| Crystal | Functional | Remark | Surface reaction energy ΔE, each adsorbate in its own cell [eV] |
|---|---|---|---|
| elementary step Al(CH₃)F* + * → Al(CH₃)* + F* on Rh(111) | optB88-vdW//rev-vdW-DF2 | this method puts whole depositions too far uphill | 1.34 |